Calculated properties

[r²SCAN] Y8Pt3Se4S [R-3m, rhombohedral]: nearest-neighbour Y–Pt distance = 2.81 angstrom, nearest-neighbour Y–S distance = 2.86 angstrom, nearest-neighbour Y–Se distance = 2.93 angstrom
[r2SCAN+rVV10] lead sulfide [Cmcm, orthorhombic]: nearest-neighbour Pb–S distance = 2.68 angstrom
[r2SCAN+rVV10] Ni17Ge4Se4 [P4mm, tetragonal]: nearest-neighbour Ni–Se distance = 2.27 angstrom, nearest-neighbour Ni–Ge distance = 2.46 angstrom, shortest Ni–Ni distance = 2.47 angstrom
[r2SCAN+rVV10] LiAgSn2Cl6 [R3, rhombohedral]: nearest-neighbour Li–Cl distance = 2.50 angstrom, nearest-neighbour Ag–Cl distance = 2.60 angstrom, nearest-neighbour Sn–Cl distance = 2.64 angstrom